Simulation summary

r²SCAN predicts that monoclinic Ta3N (tantalum nitride) in C2/m has a shear modulus G of 106 GPa and a Young's modulus E of 279 GPa. r²SCAN predicts that CaHfO3 in R-3 has a shear modulus G of 65 GPa and a Young's modulus E of 170 GPa. r²SCAN gives L12 Cu3Al in Pm-3m a shear modulus G of 49 GPa and a Young's modulus E of 132 GPa. In experiments on Cu3Al (bcc, Im-3m), the Young's modulus is 81.4 GPa (polycrystal, 873 K). r²SCAN+rVV10 gives tetragonal Sr2CaCd2Sb2F4 in I4/mmm a shear modulus G of 21 GPa and a Young's modulus E of 57 GPa. PBEsol predicts that orthorhombic Lu2Ti4Ga3N3 (lutetium titanium gallium nitride) in Cmcm has a shear modulus G of 101 GPa and a Young's modulus E of 246 GPa. r²SCAN gives monoclinic AlV3O9 (aluminum vanadium oxide) in C2/c a shear modulus G of 35 GPa and a Young's modulus E of 85 GPa. r²SCAN gives tetragonal Ta2Si (ditantalum silicide) in I4/mcm a shear modulus G of 125 GPa and a Young's modulus E of 317 GPa. r²SCAN predicts that orthorhombic VW4B3 (vanadium tungsten boride) in Cmcm has a shear modulus G of 203 GPa and a Young's modulus E of 507 GPa. r²SCAN+rVV10 gives rhombohedral Hf3N2 (hafnium nitride) in R-3c a shear modulus G of 142 GPa and a Young's modulus E of 352 GPa. r²SCAN predicts that orthorhombic DyScRu4Si2C2 in Amm2 has a shear modulus G of 77 GPa and a Young's modulus E of 206 GPa. r²SCAN predicts that orthorhombic intermetallic HfRuRh2In2 in Cmmm has a shear modulus G of 83 GPa and a Young's modulus E of 216 GPa. r²SCAN gives tetragonal Ti3Si (titanium silicide) in I-4 a shear modulus G of 65 GPa and a Young's modulus E of 168 GPa. r²SCAN gives rhombohedral ordered Hf0.5Ti0.5C in R-3m a shear modulus G of 189 GPa and a Young's modulus E of 452 GPa. r²SCAN+U gives FeTi2O5F in I41md a shear modulus G of 50 GPa and a Young's modulus E of 136 GPa. r²SCAN gives orthorhombic Ti5B6 (titanium boride) in Cmmm a shear modulus G of 218 GPa and a Young's modulus E of 495 GPa. r²SCAN gives Zr2Co in I4/mcm a shear modulus G of 28.5 GPa and a Young's modulus E of 78.6 GPa.